First-principles data

crystal & space group & theory & calculated E_g [eV] \\
\hline
monoclinic Ag2CdSiSeS3 & Cm & GW (G₀W₀@r2SCAN) & 1.99 \\
layered hexagonal MgMoN2 & - & HSE06 & 1.22 \\